Within PBEsol, the (100) surface of Pu2Ni2Sn (space group P4/mbm) (10.6 Å film) (remark: not the ground state) is found to have a work function φ of 3.0 eV. A (001) slab of Ir8Rh2Co (space group C2/m) (slab thickness = 11.6 Å) was studied in HSE06 (remark: doubtful), where its work function φ equals 4.8 eV. A (100) slab of D022 MoNi3 (space group I4/mmm) (slab thickness = 3.5 Å) was studied in HSE06, where its work function φ equals 4.9 eV. Within PBEsol, an ultrathin sheet of ZrSnTe2S2 (remark: doubtful) is found to have a work function φ of 5.4 eV.